DFT results

crystal & space group & system & method & result \\
\hline
BaLaCuS$_3$ & No. 11 & (0 1 0) surface plane, 4.1 Å thick layer & HSE06 & theoretical energy gap 2.73 eV \\
SrHOI & No. 186 & - & r2SCAN & m$_e$* 0.36 m_0 \\